Simulation summary

Crystal, Case, Functional, Remark, "Core-level Ru 3d5/2 binding energy (from the Fermi level, calibrated to one measured line) [eV]", Core-level Ru 3d5/2 binding-energy shift (relative to the substrate's own line) [eV]
bare Ru(0001), "surface Ru atom (bonded to 9 Ru, and to Cl of the adsorbate; level with the adsorbate-free surface's top heavy atom; one of 3 alike) beside reacted SiMe3Cl (split into C3H9Si (on Ru) and Cl (on Ru)), coverage 0.99 per nm²", PBEsol ΔSCF on r2SCAN+rVV10 geometries, "its lab check passed, but had no case like this; other products may be lower", 279.75, -0.24